cubic MnRh2Ga in Fm-3m, (1 1 0) surface plane, film 10.6 angstroms in thickness; LDA; work function Φ: 4.78 eV